Simulation summary

compound; symmetry; case; method; remark; result
O vacancy with 2 N in place of 2 O beside it near the interface of HfO2 on Si(001); -; located 0.3 Å into the amorphous HfO2 film from interface 1, the upper (001) silicon surface; TASK; "one site in one model; one charge is only metastable; the defect moves or rebonds away from this site; includes a wider rearrangement of the stack; its rebonding leaves an atom further out short of a bond; the same calculation in HSE06 missed its lab check"; "0/-1 CTL with respect to the VBM of Si 3.46 eV; 0/-2 CTL with respect to the VBM of Si 2.06 eV"
reaction AlH3(N(CH3)3)* → AlH3* + N(CH3)3* on Mo(110) precovered with 2.9 (CH3)3CN per nm²; -; 1.75 nm² surface supercell; harmonic transition-state theory on optB88-vdW//rev-vdW-DF2; "the same calculation in rev-vdW-DF2 missed its lab check on clean surfaces' barriers; it may split as it lands; only an estimate, as no saddle converged; may be too fast, as any rise to the separated fragments isn't counted"; "200 °C forward rate constant, log10(k/s⁻¹) 2.8; 300 °C forward rate constant, log10(k/s⁻¹) 5.0; 400 °C forward rate constant, log10(k/s⁻¹) 6.5"
wurtzite ZnO with Be on 8.33% of the cation sites; -; (0001) film at -2% biaxial strain, one quasi-random Zn44Be4O48 cell, uniform polarization reversal through the layered hexagonal structure; PBEsol; "the same calculation in r2SCAN+rVV10 missed its lab check; real films switch at far lower fields"; "forward-switching intrinsic E_c, from the steepest gradient of the energy–polarization path 39.0 MV/cm; intrinsic coercive field from max. dE/dP along the path, backward switching 39.5 MV/cm"
Al4Sb3As; P-43m, no. 215; K dopant on an Al site, ordered alloy, chemical potentials referenced to the elemental phases; HSE06; "not converged with the cell's size; not checked against measurements"; formation energy at the VBM for charge state +1 2.73 eV
sublimation 1/2 Al2(CH2SiMe3)4(OSiMe3)2(s) → AlC11H31OSi3(g) (CH2SiMe3 has SMILES C[Si](C)(C)[CH2-]); -; molecular crystal, sp. gr. P-1, Z(primitive) = 2, assumed isotypic with the In analogue; r²SCAN-D4//rev-vdW-DF2; the same calculation in rev-vdW-DF2 missed its lab check on differences between like compounds; "magnitude of the static lattice energy (vibrations neglected) 178.3 kJ mol⁻¹; sublimation enthalpy at 298 K from the static energy with a −2RT correction 173.4 kJ mol⁻¹"
amorphous Hf0.5Zr0.5O2 film on amorphous SiO2; -; "O atom (bonded to 2 Hf at 2.04 to 2.21 Å and 1 Zr at 2.06 Å; 5.1 Å from the defect's centre; 2.8 Å into the amorphous Hf0.5Zr0.5O2 from the interface) at an O vacancy (charge -2; 5.6 Å into the amorphous Hf0.5Zr0.5O2 from the interface) in a stack"; PBEsol ΔSCF on HSE06 geometries; "atoms' shifts narrowly missed their lab check; one small model of the interface; includes a wider rearrangement of the stack"; "O 1s core-level shift with respect to the mean binding energy in the interior of a-Hf0.5Zr0.5O2 without the defect -0.37 eV; ΔE_init(O 1s) relative to the mean binding energy inside defect-free a-Hf0.5Zr0.5O2 -0.45 eV; total minus initial-state O 1s BE shift, both measured from the mean line inside the amorphous Hf0.5Zr0.5O2 with the defect absent 0.08 eV"
MgZnO2; Pmc21, no. 26; Re dopant on a Zn site, atomically ordered alloy; r²SCAN with HSE06 band edges; "spin-orbit coupling matters here, and is left out; less sure for a partly filled d or f shell; an unsure finite-size correction; the host's gap may be too narrow"; "(2+/3+) defect level above the top of the valence band 2.09 eV; (2+/3+) defect level below the bottom of the conduction band 1.77 eV"
CoSi2; Fm-3m; randomly placed Sn atoms on Si sites, 12.1 per 100 lattice sites, or 18% of the Si sites; r²SCAN on PBEsol geometries; -; "approximate relative contribution of cobalt to the PDOS at E_F 74 %; approximate relative contribution of silicon to the PDOS at E_F 16 %; approximate relative contribution of tin to the PDOS at E_F 10 %"
amorphous In-Ga-Zn oxide (In:Ga:Zn = 10:1:1); -; "O atom (neighbours Zn at 1.96 Å (which has 4 O), In at 2.15 Å (5 O), In at 2.27 Å (6 O), In at 2.33 Å (6 O); 2.14 Å from the defect) at an O vacancy (charge +2; the missing O was bonded to 2 In and 2 Zn; nearest metals Zn at 2.2 Å, In at 2.3 Å, In at 2.5 Å, Zn at 2.5 Å and In at 3.4 Å)"; r²SCAN with a full core hole; "such values missed their lab check; a learned potential made the glass"; "ΔE_onset (O K-edge XAS, relative to the same atom without the defect) -0.20 eV; O K-edge absorption centroid shift relative to the same atom without the defect -0.47 eV"
(CH3)3CNH2* → CH3C(CH2)(CH3)NH2* + H* on Ir(111) precovered with 2.9 CH2CHCH2/nm²; -; 1.03 nm² surface supercell; r²SCAN+rVV10//rev-vdW-DF2; "the same calculation in rev-vdW-DF2 missed its lab check on clean surfaces' barriers; any barrier to entering the layer is left out"; E_TS relative to the gas-phase reactant -0.67 eV
Ga2O3 (amorphous); -; reaction Ga-O + NH3 → Ga-NH2 + H-O of one molecule with one Ga-O bond, mean of representative bonds, n = 3; r²SCAN on r²SCAN+rVV10 geometries; "barely checked against measurements; a learned potential made the glass; probably about 0.2 eV too low, to judge by coupled cluster on molecules; the search is unsure in glasses with a metal; at some sites the attacked bond doesn't fully break; a higher saddle may lie on the way; at some sites it includes a lasting rearrangement of the glass"; E_TS (vs. free gas + empty glass) 2.51 eV
Al substituting for Si at the coincidence interface of C54 TiSi2(001) with bcc Ta(110); -; substituting for Si 3.1 Å from the interface plane, one solute atom per 1.18 nm², matched at 6:15 surface cells, rotated by 10.7°, Ta strained by 1.6% and 0.2%, with a the shortest axis and c the longest; r2SCAN; "not checked against measurements; an idealized interface, with no sites tried inside the Ta"; segregation energy relative to a substitutional site in bulk TiSi2 (negative = favorable segregation) -0.68 eV
gas-phase oxidative addition Rh(C2H4)Cp + Cl2 → Rh(C2H4)CpCl2; -; -; ωB97X-D3(BJ); -; "Rh partial charge in the first reactant (Hirshfeld scheme) 0.31 e; interatomic distance of the second reactant's Cl–Cl bond involved in the reaction 1.98 angstrom; Cl–Cl Mayer BO (reacting bond of reactant 2) 1.10; Hirshfeld charge of the reacting Cl atom in the second reactant 0 e"
Ru; P63/mmc; randomly placed In atoms on Ru sites, 3.1 per 100 lattice sites; PBEsol; -; "typical spacing from one indium atom to the closest other indium atom 3.72 angstrom; typical nearest-neighbor distance from In to Ru 2.70 angstrom; typical spacing from one ruthenium atom to the closest other ruthenium atom 2.59 angstrom"
2H-WS2 (P63/mmc) substitutionally doped with selenium to 3.7×10²⁰ cm⁻³ (1% of the sulfur sites); -; layered bulk crystal, periodically repeated neutral dopants, lattice parameters fixed at the undoped r2SCAN+rVV10 values; r²SCAN+rVV10; not checked against measurements; "average relative lattice constant change expected on relaxing the supercell 0.056 %; eigenstrain along the c axis 0.093 %; strain ⊥ c expected on cell optimisation 0.037 %; fractional lattice constant change divided by dopant number density 1.51 Å^3; computed ΔE_g from dopant-induced strain only 0.004 eV"
the reaction Mo((CH3)3CN)2(N(CH3)2)2* → Mo((CH3)3CN)2(CH3NCH2)(N(CH3)2)* + H* on Si-terminated tetragonal MoSi2(112) precovered with 2.4 N(CH3)2 per nm²; -; 1.65 nm² cell; RPBE//rev-vdW-DF2; the reactant is unbound in this method, so this means little; transition-state energy relative to the adsorbed reactant 2.62 eV
amorphous Ga-Zn-O with Ga:Zn = 1:2; -; "O atom (bonded to 2 Ga and 1 Zn; 3.51 Å from the defect) at an O vacancy (charge 0; the missing O was bonded to 3 Ga and 1 Zn; nearest metals Ga at 1.6 Å, Ga at 1.7 Å, Ga at 2.1 Å, Zn at 2.4 Å and Ga at 3.1 Å)"; r2SCAN; "not checked against measurements; a learned potential made the glass; with the core hole its sign may differ"; "O 1s binding energy shift in the initial-state approximation, relative to the O mean in the pristine film 0.62 eV; change in the atom's initial-state O 1s binding energy on introducing the defect 0.17 eV"
adsorbate-free Ge(100) with tilted dimers in a p(2×2) arrangement; -; "band of the C-H stretch of CH3 bonded to N (the higher in wavenumber of 2 such; one mode per cell) at the reacting site after the step Hf(NEtMe)4 → Hf(NEtMe)3* + NEtMe*, 1.3 nm² supercell"; PBEsol; "not checked against measurements; another conformer than in r2SCAN+rVV10; the product may have lower forms; rough, from few k-points"; per-cell infrared absorption intensity summed over x and y in the surface plane 410 km/mol
zinc-blende SiGe; F-43m; Se on Si's site, an ordered alloy, charge +1, spin 1/2, about Td symmetry, nucleus: Ge with 4 Si at 2.40 Å, 7.69 Å from the atom with the most spin, mean of 12 alike; DD-PBE0 on HSE06 geometries; the isotropic part lacks core polarization; "isotropic hyperfine coupling A_iso of the ⁷³Ge nucleus -1.83 MHz; anisotropic ⁷³Ge hyperfine coupling constant b (A∥ = a + 2b) -0.10 MHz"
H_i in a-In-Hf-Zn-O (In:Hf:Zn = 3:1:2); -; -; DD-PBE0; "a learned potential made the glass; not checked against measurements"; standard deviation across defect sites of the +1/-1 thermodynamic transition level (non-hydride configurations excluded at charge -1) 0.19 eV
Rh; Fm-3m; dissolved Be; RPBE on r²SCAN geometries; the same calculation in r2SCAN missed its lab check on differences between solutes; activation energy for vacancy-mediated diffusion at equilibrium, referenced to the most stable site 2.80 eV
the reaction SiH3N(CH3)2* → N(CH3)2* + SiH3* on Ni/Si-terminated NiSi(111) precovered with 2.6 PF3 per nm²; -; 1.16 nm² cell; harmonic transition-state theory on RPBE//rev-vdW-DF2; "the saddle has no imaginary mode on a rigid slab; the layer rearranges into a higher form than its reference, and a lower one may exist; may be too fast, as any rise to the separated fragments isn't counted"; base-10 logarithm of the reaction probability per incident gas molecule at 300 °C, if not blocked by the layer -10.5
CdTe; -; Ag dopant on a Cd site, total magnetization (μB): 1 for q = 0, 0 for q = -1; DD-r²SCAN; "from an extrapolated curve; such barriers missed their lab check, and real ones can be far lower"; "classical barrier to hole trapping by the defect in charge state -1, from configuration-coordinate curves 0.15 eV; E_b (Marcus), hole capture, q = -1 0.11 eV"
interphase-boundary diffusion of Mg along coincidence-matched Cu(111)/Ta-terminated WC-prototype TaN(0001); -; coincidence-site match of 4:3 surface cells, θ = 30°, TaN strain -0.6%, -0.6%; r2SCAN; "this method missed its lab check; an idealized interface"; "activation energy Q for diffusion parallel to [-101], incl. any defect formation 1.20 eV; activation energy Q for diffusion parallel to [1-21], incl. any defect formation 1.20 eV; minimum activation energy over directions, referenced to bulk diffusion -0.59 eV; activation energy of the triple product sδD_gb minus that of bulk diffusion (easiest direction) -0.62 eV"
HfZrO4; Pc, no. 7; S dopant on an O site, polar orthorhombic phase, Hf and Zr in alternate (001) planes, charge -1, spin 1/2, on the O site with 1 Hf and 2 Zr at a mean 2.11 Å, about C1 symmetry, nucleus: S with 2 Zr at 2.37 to 2.41 Å, 2 Hf at 2.47 to 3.00 Å and 2 O at 2.62 to 2.72 Å, part of the defect, 2.37 Å from the atom with the most spin; DD-PBE0 on HSE06 geometries; the isotropic part lacks core polarization; "A_iso(³³S) -3.61 MHz; ³³S axial hyperfine coupling constant b (where A∥ = a + 2b) -0.21 MHz"
CoSi; P213; H trapped at a vacancy of Co, H next to 2 Co and 1 Si, including the vacancy's formation, H taken from H2 gas, removed Co referred to the pure element; PBEsol on rescaled r²SCAN geometries; not checked against measurements; "solution energy E_sol excluding zero-point energy 1.99 eV; solution energy with zero-point vibrational energy (ZPVE) evaluated at the r2SCAN level 2.05 eV"
the reactant complex of the gas-phase protolysis MoI4 + (CH3)2NNH2 → Mo(CH3N(CH3)NH)I3 + HI; -; triplet; ωB97X-D3(BJ); -; "distance between the H and I atoms that become bonded in the reaction 3.00 angstrom; H-I MBO (bond formed on reaction) 0.02"
BAs:S (F-43m, [S] = 1.1×10²¹ cm⁻³, 3.12% of the As sublattice); -; periodic neutral impurities, r2SCAN lattice of the undoped host, spin-orbit coupling neglected; LAK on r²SCAN geometries; not checked against measurements; "doping-induced shift of the lowest level of the split conduction band edge -0.127 eV; spectral weight of the lowest sublevel of the split CBM 76 %; energy shift on doping of the second-lowest component of the split conduction band minimum -0.063 eV; spectral weight carried by the second-lowest level arising from the conduction-band-edge splitting 19 %"
W(Mg) Σ3 (112)/[1-10] symmetric tilt grain boundary, bcc W host with Mg at the boundary; -; one impurity atom per 0.74 nm²; PBEsol; the same calculation in r2SCAN missed its lab check; E_seg,min (from a bulk W substitutional site, negative if bound) -0.04 eV
gaseous ZrCp2Me2; -; name: bis(cyclopentadienyl)dimethylzirconium; binary-encounter-Bethe (BEB) theory on Hartree-Fock orbitals with an ωB97M-V threshold; not checked against measurements; total electron-impact ionization cross section at 10 eV 0.783 Å²
NiSi2; Fm-3m, no. 225; H interstitial defect, another low-energy configuration, H with 1 neighboring Ni, 1.57 Å from the closest Ni site of the perfect crystal; r2SCAN; not checked against measurements; energy relative to the most stable r2SCAN site (H with 8 Si and 6 Ni neighbors) excluding zero-point energy 0.19 eV
gas-phase reaction between WOF4 and SiH3 yielding WOF3 and SiH3F by abstraction; -; -; transition-state theory with Eckart tunneling on r²SCAN-D4//ωB97X-D3(BJ); "not checked against measurements; a lower saddle may exist; strong spin-orbit coupling is left out"; "log₁₀ of the second-order rate constant (cm³ molecule⁻¹ s⁻¹) in the infinite-pressure limit at 100 °C -16.1; log₁₀ of the second-order rate constant (cm³ molecule⁻¹ s⁻¹) in the infinite-pressure limit at 200 °C -15.5; log₁₀ of the second-order rate constant (cm³ molecule⁻¹ s⁻¹) in the infinite-pressure limit at 300 °C -15.1; log₁₀ of the second-order rate constant (cm³ molecule⁻¹ s⁻¹) in the infinite-pressure limit at 400 °C -14.7"